First-principles data

Task: estimate the PBEsol ΔSCF on r2SCAN+rVV10 geometries result for a surface W atom (bonded to H and 10 W, and to N and C of the adsorbate; 0.1 Å above the adsorbate-free surface's top heavy atom) beside reacted Mo(NMe2)4 (split into C8H22MoN4 (on W) and 2 × H (on W)) on bare W(110) surface (coverage 0.88 × 10¹⁴ cm⁻²) (remark: its lab check passed, but had no case like this; other products may be lower).
Answer: W 4f7/2 core-level binding energy relative to EF (calibrated against one experimental peak) 31.65 eV and W 4f7/2 core-level shift with respect to the substrate line 0.26 eV